Computed values

| Compound | Case | Theory | Remark | Initial-state Zn 1s core-level binding energy shift relative to the Zn average in the defect-free film [eV] | Initial-state Zn 1s core-level shift (CLS) from the same atom's binding energy in the pristine structure [eV] |
|---|---|---|---|---|---|
| amorphous InGaZnO4 of low density (5.24 g/cm³) | Zn atom (bonded to 4 O; 3.60 Å from the defect) at an O vacancy holding two H (charge 0; as two H on metals; the missing O was bonded to 1 In, 1 Ga and 1 Zn; nearest metals Ga at 1.7 Å, Zn at 1.8 Å, In at 2.7 Å, Zn at 2.8 Å and In at 3.5 Å) | r²SCAN | not checked against measurements; a learned potential made the glass; with the core hole its sign may differ | -0.08 | -0.01 |